compound & symmetry & theory & result \\
\hline
Y3CuH4 & P4/mmm & MS2 & mass per unit volume 4.95 g/cc; total DOS at the Fermi energy 0.40 per eV per atom \\
Bi$_2$SeS$_2$ & R3m, No. 160 & r2SCAN+rVV10 & incompressibility 35 GPa \\
TiVO3 & R-3 & r2SCAN+U & energy release (−ΔE) for reaction with water ice 0.15 eV per molecule \\
ReRuAl(110) surface & P4mm, No. 99 & PBEsol & surface energy σ 2.76 J m-2 \\